Calculated properties

Crystal  Case  Theory  Remark  Result
gaseous Hdmpd  name: 2,4-dimethyl-1,3-pentadiene  G0W0@ωB97X-D3(BJ)//ωB97X-D3(BJ)  -  binding energy of occupied level 1 counted down from the HOMO, degenerate levels counted once 8.6 eV; binding energy of occupied level 2 counted down from the HOMO, degenerate levels counted once 10.1 eV; binding energy of occupied level 3 counted down from the HOMO, degenerate levels counted once 11.7 eV; binding energy of occupied level 4 counted down from the HOMO, degenerate levels counted once 12.5 eV; binding energy of occupied level 5 counted down from the HOMO, degenerate levels counted once 13.1 eV; binding energy of occupied level 6 counted down from the HOMO, degenerate levels counted once 13.7 eV
gaseous SiMe3Et  name: ethyltrimethylsilane  G0W0@ωB97X-D3(BJ)//ωB97X-D3(BJ)  -  binding energy of occupied level 1 counted down from the HOMO, degenerate levels counted once 10.3 eV; binding energy of occupied level 2 counted down from the HOMO, degenerate levels counted once 10.8 eV; binding energy of occupied level 3 counted down from the HOMO, degenerate levels counted once 12.5 eV; binding energy of occupied level 4 counted down from the HOMO, degenerate levels counted once 12.9 eV; binding energy of occupied level 5 counted down from the HOMO, degenerate levels counted once 13.6 eV; binding energy of occupied level 6 counted down from the HOMO, degenerate levels counted once 14.0 eV
gaseous MoO2Cl(NMe2)  name: chloro(dimethylamido)dioxomolybdenum  G0W0@ωB97X-D3(BJ)//ωB97X-D3(BJ)  not checked against measurements  binding energy of occupied level 1 counted down from the HOMO, degenerate levels counted once 9.9 eV; binding energy of occupied level 2 counted down from the HOMO, degenerate levels counted once 11.3 eV; binding energy of occupied level 3 counted down from the HOMO, degenerate levels counted once 11.6 eV; binding energy of occupied level 4 counted down from the HOMO, degenerate levels counted once 11.9 eV; binding energy of occupied level 5 counted down from the HOMO, degenerate levels counted once 12.8 eV; binding energy of occupied level 6 counted down from the HOMO, degenerate levels counted once 13.2 eV
gaseous MnS2  name: manganese disulfide  G0W0@ωB97X-D3(BJ)//ωB97X-D3(BJ)  not checked against measurements; spin-contaminated  binding energy of occupied level 1 counted down from the HOMO, degenerate levels counted once 9.5 eV; binding energy of occupied level 2 counted down from the HOMO, degenerate levels counted once 10.2 eV; binding energy of occupied level 3 counted down from the HOMO, degenerate levels counted once 10.7 eV; binding energy of occupied level 4 counted down from the HOMO, degenerate levels counted once 10.9 eV; binding energy of occupied level 5 counted down from the HOMO, degenerate levels counted once 11.4 eV; binding energy of occupied level 6 counted down from the HOMO, degenerate levels counted once 12.0 eV
gaseous HfMeF3  name: trifluoro(methyl)hafnium  G0W0@ωB97X-D3(BJ)//ωB97X-D3(BJ)  not checked against measurements  binding energy of occupied level 1 counted down from the HOMO, degenerate levels counted once 11.0 eV; binding energy of occupied level 2 counted down from the HOMO, degenerate levels counted once 14.4 eV; binding energy of occupied level 3 counted down from the HOMO, degenerate levels counted once 15.1 eV; binding energy of occupied level 4 counted down from the HOMO, degenerate levels counted once 15.6 eV; binding energy of occupied level 5 counted down from the HOMO, degenerate levels counted once 16.2 eV; binding energy of occupied level 6 counted down from the HOMO, degenerate levels counted once 22.3 eV
gaseous Zr(OMe)4(OMe2)  name: (dimethyl ether)tetramethoxozirconium  G0W0@ωB97X-D3(BJ)//ωB97X-D3(BJ)  not checked against measurements  binding energy of occupied level 1 counted down from the HOMO, degenerate levels counted once 9.6 eV; binding energy of occupied level 2 counted down from the HOMO, degenerate levels counted once 9.9 eV; binding energy of occupied level 3 counted down from the HOMO, degenerate levels counted once 10.2 eV; binding energy of occupied level 4 counted down from the HOMO, degenerate levels counted once 10.7 eV; binding energy of occupied level 5 counted down from the HOMO, degenerate levels counted once 11.1 eV; binding energy of occupied level 6 counted down from the HOMO, degenerate levels counted once 12.9 eV
gaseous CH2SiMe3  name: trimethylsilylmethyl radical  G0W0@ωB97X-D3(BJ)//ωB97X-D3(BJ)  not checked against measurements  binding energy of occupied level 1 counted down from the HOMO, degenerate levels counted once 9.0 eV; binding energy of occupied level 2 counted down from the HOMO, degenerate levels counted once 10.9 eV; binding energy of occupied level 3 counted down from the HOMO, degenerate levels counted once 11.2 eV; binding energy of occupied level 4 counted down from the HOMO, degenerate levels counted once 11.6 eV; binding energy of occupied level 5 counted down from the HOMO, degenerate levels counted once 13.6 eV; binding energy of occupied level 6 counted down from the HOMO, degenerate levels counted once 13.8 eV
gaseous MgH(NiPr2)  name: (diisopropylamido)hydridomagnesium  G0W0@ωB97X-D3(BJ)//ωB97X-D3(BJ)  -  binding energy of occupied level 1 counted down from the HOMO, degenerate levels counted once 7.6 eV
gaseous Ru(CO)2  name: dicarbonylruthenium  G0W0@ωB97X-D3(BJ)//ωB97X-D3(BJ)  not checked against measurements  binding energy of occupied level 1 counted down from the HOMO, degenerate levels counted once 7.3 eV; binding energy of occupied level 2 counted down from the HOMO, degenerate levels counted once 8.6 eV; binding energy of occupied level 3 counted down from the HOMO, degenerate levels counted once 9.8 eV; binding energy of occupied level 4 counted down from the HOMO, degenerate levels counted once 14.8 eV; binding energy of occupied level 5 counted down from the HOMO, degenerate levels counted once 15.1 eV; binding energy of occupied level 6 counted down from the HOMO, degenerate levels counted once 15.4 eV
gaseous ZrCl3(OMe)  name: trichloro(methoxo)zirconium  G0W0@ωB97X-D3(BJ)//ωB97X-D3(BJ)  not checked against measurements  binding energy of occupied level 1 counted down from the HOMO, degenerate levels counted once 11.6 eV; binding energy of occupied level 2 counted down from the HOMO, degenerate levels counted once 11.6 eV; binding energy of occupied level 3 counted down from the HOMO, degenerate levels counted once 12.2 eV; binding energy of occupied level 4 counted down from the HOMO, degenerate levels counted once 12.3 eV; binding energy of occupied level 5 counted down from the HOMO, degenerate levels counted once 12.7 eV; binding energy of occupied level 6 counted down from the HOMO, degenerate levels counted once 13.1 eV
gaseous Ta(NEt)Cl3  name: trichloro(ethylimido)tantalum  G0W0@ωB97X-D3(BJ)//ωB97X-D3(BJ)  not checked against measurements  binding energy of occupied level 1 counted down from the HOMO, degenerate levels counted once 10.1 eV; binding energy of occupied level 2 counted down from the HOMO, degenerate levels counted once 11.8 eV; binding energy of occupied level 3 counted down from the HOMO, degenerate levels counted once 12.3 eV; binding energy of occupied level 4 counted down from the HOMO, degenerate levels counted once 12.9 eV; binding energy of occupied level 5 counted down from the HOMO, degenerate levels counted once 13.5 eV; binding energy of occupied level 6 counted down from the HOMO, degenerate levels counted once 13.6 eV
gaseous Al(SH)3  name: tris(sulfanyl)aluminium  G0W0@ωB97X-D3(BJ)//ωB97X-D3(BJ)  -  binding energy of occupied level 1 counted down from the HOMO, degenerate levels counted once 10.2 eV
gaseous LaMe2  name: dimethyllanthanum  G0W0@ωB97X-D3(BJ)//ωB97X-D3(BJ)  not checked against measurements  binding energy of occupied level 1 counted down from the HOMO, degenerate levels counted once 5.4 eV; binding energy of occupied level 2 counted down from the HOMO, degenerate levels counted once 8.5 eV; binding energy of occupied level 3 counted down from the HOMO, degenerate levels counted once 12.9 eV; binding energy of occupied level 4 counted down from the HOMO, degenerate levels counted once 20.5 eV; binding energy of occupied level 5 counted down from the HOMO, degenerate levels counted once 25.4 eV
gaseous InMe(NHtBu)  name: (tert-butylamido)(methyl)indium  G0W0@ωB97X-D3(BJ)//ωB97X-D3(BJ)  not checked against measurements  binding energy of occupied level 1 counted down from the HOMO, degenerate levels counted once 7.1 eV; binding energy of occupied level 2 counted down from the HOMO, degenerate levels counted once 8.2 eV; binding energy of occupied level 3 counted down from the HOMO, degenerate levels counted once 9.7 eV; binding energy of occupied level 4 counted down from the HOMO, degenerate levels counted once 10.3 eV; binding energy of occupied level 5 counted down from the HOMO, degenerate levels counted once 11.7 eV; binding energy of occupied level 6 counted down from the HOMO, degenerate levels counted once 11.9 eV
gaseous CH2=C=O  name: ketene  G0W0@ωB97X-D3(BJ)//ωB97X-D3(BJ)  -  binding energy of occupied level 1 counted down from the HOMO, degenerate levels counted once 9.8 eV; binding energy of occupied level 2 counted down from the HOMO, degenerate levels counted once 14.6 eV; binding energy of occupied level 3 counted down from the HOMO, degenerate levels counted once 15.9 eV; binding energy of occupied level 4 counted down from the HOMO, degenerate levels counted once 16.9 eV; binding energy of occupied level 5 counted down from the HOMO, degenerate levels counted once 17.0 eV; binding energy of occupied level 6 counted down from the HOMO, degenerate levels counted once 18.5 eV
gaseous HfF4  name: hafnium tetrafluoride  G0W0@ωB97X-D3(BJ)//ωB97X-D3(BJ)  not checked against measurements  binding energy of occupied level 1 counted down from the HOMO, degenerate levels counted once 15.4 eV; binding energy of occupied level 2 counted down from the HOMO, degenerate levels counted once 16.5 eV; binding energy of occupied level 3 counted down from the HOMO, degenerate levels counted once 16.6 eV; binding energy of occupied level 4 counted down from the HOMO, degenerate levels counted once 36.6 eV
gaseous Ga(SiMe3)Cl2  name: dichloro(trimethylsilyl)gallium  G0W0@ωB97X-D3(BJ)//ωB97X-D3(BJ)  -  binding energy of occupied level 1 counted down from the HOMO, degenerate levels counted once 9.8 eV
gaseous B(OH)  name: hydroxoboron  G0W0@ωB97X-D3(BJ)//ωB97X-D3(BJ)  -  binding energy of occupied level 1 counted down from the HOMO, degenerate levels counted once 9.9 eV; binding energy of occupied level 2 counted down from the HOMO, degenerate levels counted once 15.2 eV; binding energy of occupied level 3 counted down from the HOMO, degenerate levels counted once 16.2 eV
gaseous Mg(OH)  name: hydroxomagnesium  G0W0@ωB97X-D3(BJ)//ωB97X-D3(BJ)  not checked against measurements  binding energy of occupied level 1 counted down from the HOMO, degenerate levels counted once 7.6 eV; binding energy of occupied level 2 counted down from the HOMO, degenerate levels counted once 10.5 eV; binding energy of occupied level 3 counted down from the HOMO, degenerate levels counted once 15.7 eV; binding energy of occupied level 4 counted down from the HOMO, degenerate levels counted once 28.8 eV
gaseous Nb(tBu)F4  name: (tert-butyl)tetrafluoroniobium  G0W0@ωB97X-D3(BJ)//ωB97X-D3(BJ)  not checked against measurements  binding energy of occupied level 1 counted down from the HOMO, degenerate levels counted once 10.2 eV; binding energy of occupied level 2 counted down from the HOMO, degenerate levels counted once 12.6 eV; binding energy of occupied level 3 counted down from the HOMO, degenerate levels counted once 13.8 eV; binding energy of occupied level 4 counted down from the HOMO, degenerate levels counted once 14.0 eV; binding energy of occupied level 5 counted down from the HOMO, degenerate levels counted once 14.2 eV; binding energy of occupied level 6 counted down from the HOMO, degenerate levels counted once 14.6 eV
gaseous Sb(NMe2)3  name: tris(dimethylamido)antimony  G0W0@ωB97X-D3(BJ)//ωB97X-D3(BJ)  -  binding energy of occupied level 1 counted down from the HOMO, degenerate levels counted once 7.8 eV
gaseous SnMe2(NH2)  name: amidodimethyltin  G0W0@ωB97X-D3(BJ)//ωB97X-D3(BJ)  not checked against measurements  binding energy of occupied level 1 counted down from the HOMO, degenerate levels counted once 7.3 eV; binding energy of occupied level 2 counted down from the HOMO, degenerate levels counted once 9.4 eV; binding energy of occupied level 3 counted down from the HOMO, degenerate levels counted once 9.9 eV; binding energy of occupied level 4 counted down from the HOMO, degenerate levels counted once 10.1 eV; binding energy of occupied level 5 counted down from the HOMO, degenerate levels counted once 10.4 eV; binding energy of occupied level 6 counted down from the HOMO, degenerate levels counted once 11.4 eV
gaseous InCl(NMe3)  name: chloro(trimethylamine)indium  G0W0@ωB97X-D3(BJ)//ωB97X-D3(BJ)  -  binding energy of occupied level 1 counted down from the HOMO, degenerate levels counted once 8.2 eV
gaseous GeMeBr  name: bromo(methyl)germanium  G0W0@ωB97X-D3(BJ)//ωB97X-D3(BJ)  -  binding energy of occupied level 1 counted down from the HOMO, degenerate levels counted once 9.1 eV; binding energy of occupied level 2 counted down from the HOMO, degenerate levels counted once 10.7 eV; binding energy of occupied level 3 counted down from the HOMO, degenerate levels counted once 11.6 eV; binding energy of occupied level 4 counted down from the HOMO, degenerate levels counted once 14.5 eV; binding energy of occupied level 5 counted down from the HOMO, degenerate levels counted once 16.3 eV
gaseous MgCp(NEt2)  name: (cyclopentadienyl)(diethylamido)magnesium  G0W0@ωB97X-D3(BJ)//ωB97X-D3(BJ)  -  binding energy of occupied level 1 counted down from the HOMO, degenerate levels counted once 7.3 eV